Calculated properties

| Crystal | System | Functional | Remark | a_iso(²⁷Al) [MHz] | Axial part b of the aluminum-27 hyperfine interaction (A∥ = A_iso + 2b) [MHz] |
|---|---|---|---|---|---|
| AlN | Mn atom occupying an Al lattice site, charge 0, spin 2, about C3v symmetry, nucleus: Al with 4 N at 1.89 to 1.92 Å, 4.93 Å from the atom with the most spin | r²SCAN on HSE06 geometries | the isotropic part lacks core polarization | 0.17 | 0.14 |